r²SCAN predicts that Sc6HfN6 [R-3, No. 148] has a net magnetic moment μ of 0.00 μ_B/atom.
the learned potential PET-MAD, at its own relaxed structure and not DFT's gives AuGeP [Cc, No. 9] a MLIP-relaxed volume of 20.17 Å^3/atom, a formation energy from a machine learning potential at its own optimized geometries of -0.141 eV/atom and a ML-potential decomposition energy (negative if stable, all structures relaxed with the same potential) of -36 meV atom⁻¹.
r²SCAN+U predicts that Mn2WO5 [Immm] has a largest atomic magnetic moment of 4.06 μ_B, a magnetization of 0.00 T and an energy of the lowest non-ferromagnetic order relative to the ferromagnetic state of -10 meV per magnetic atom.
r²SCAN predicts that Ti3N [Cmmm, No. 65] has a computed band gap Eg of 0.00 eV.
r²SCAN gives Ni3Ga3Sn4 [Im-3m] a net magnetic moment μ of 0.00 μ_B/atom.
r²SCAN+rVV10 predicts that a (110) slab of AuAs3 [I-42d, No. 122] has a work function of 5.06 eV.
GGA-PBEsol predicts that Co2ZnAl [Fm-3m, No. 225] has a shear elastic modulus of 107 GPa and a Young's modulus E of 270 GPa.
G0W0 from HSE06 with spin-orbit coupling gives alpha-PbO2 a signed inversion gap at the G0W0 level (negative when bands are inverted) of 0.38 eV, a classification margin from one-shot GW of 0.38 eV and a lasting inversion energy from one-shot GW of 0.38 eV.
r²SCAN gives SrCoMoN3 [Cc, No. 9] a largest atomic magnetic moment of 1.69 μ_B, a magnetization of 0.00 T and an energy of the lowest non-ferromagnetic order relative to the ferromagnetic state of -15 meV per magnetic atom.
PBEsol+DMFT at 600 K with a fixed double counting, paramagnetic predicts that Ti4Fe3CoSb4 [P-43m, No. 215] (double counting: fixed, bands: pbesol, kelvin: 600) has a paramagnetic DMFT band gap of 0.0 eV, a DMFT mass enhancement of 1.89, a Sommerfeld coefficient γ per formula unit from DMFT of 101.8 mJ/(mol K²), a largest long-time local moment (z component, paramagnetic DMFT) of 0.95 μ_B and a largest DMFT instantaneous local moment m_inst along the spin quantisation axis of 1.86 μ_B.
r²SCAN+rVV10 predicts that InNbTe3 [P3] (remark: the magnetic order is undecided) has a largest atomic magnetic moment of 0.62 μ_B, a magnetization of 0.05 T, a spin polarization ratio at the Fermi energy (absolute value) of 22 % and an energy of the lowest non-ferromagnetic order relative to the ferromagnetic state of 0.0 meV per magnetic atom.
r²SCAN+rVV10 predicts that Ag3GaI4 [P1, No. 1] has a ρ of 5.79 g/cc, a signed distance to the hull of all other phases (positive above) of 41 meV atom⁻¹, an atomization energy per atom of 2.61 eV/atom and a Fermi-level density of states of 0.07 per eV per atom.
r²SCAN gives Ti4Co6Rh2In3Ge [R-3m, No. 166] a ρ of 8.58 g/cc, a signed distance to the hull of all other phases (positive above) of 36 meV atom⁻¹, an atomization energy per atom of 4.73 eV/atom and a Fermi-level density of states of 0.35 per eV per atom.
r²SCAN predicts that the (10-1) surface of Sc6Mn3Ni6RuGa2 [C2/m] has a surface energy of 1.86 J/m^2.
r²SCAN+U gives a (310) slab of LuCuO3 [Cmc2_1, No. 36] a surface energy of 0.82 J/m^2.
r²SCAN+U predicts that CuFeRu2O6 [C2/m, No. 12] has an E_f of -1.24 eV/atom.
r²SCAN+rVV10 predicts that Al3RhO6 [P2_1/c, No. 14] has a computed band gap Eg of 2.05 eV.
r²SCAN+rVV10 predicts that a (110) slab of TiMnRuAl [F-43m, No. 216] has a surface energy of 2.38 J/m^2.
r²SCAN+U predicts that BaNiInO4 [R-3] has a computed band gap Eg of 0.63 eV.
r²SCAN predicts that Y2SnSe4 [R-3m, No. 166] has a cell volume per atom of 29.1 Å^3/atom.
r²SCAN gives a (01-15) slab of ZrTi3CrMn3Fe4 [R3m, No. 160] a surface energy of 2.50 J/m^2.
r²SCAN+rVV10 gives Mg2BN2F [R-3m, No. 166] a ρ of 2.27 g/cc, a signed distance to the hull of all other phases (positive above) of 67 meV atom⁻¹ and an atomization energy per atom of 5.18 eV/atom.
r²SCAN+rVV10 gives CsFeSe2 [C2/m] an E_f of -0.98 eV/atom.
r²SCAN gives Ni3Ga2Ge [P-62m, No. 189] a cell volume per atom of 14.1 Å^3/atom.